{"compound": "Hf2VS4Te2", "space_group": "C2/m", "system": "sheet, 2 layers", "method": "rVV10", "theoretical VBM–CBM gap [eV]": 0.00}